Calculated properties

crystal, space group, theory, mean Bader charge (Sm) [e], mean Bader charge (Si) [e], mean Bader charge (O) [e], mean Bader charge (Se) [e]
Sm2SiO4Se, Pbcm, r2SCAN meta-GGA, 2.17, 3.30, -1.59, -1.27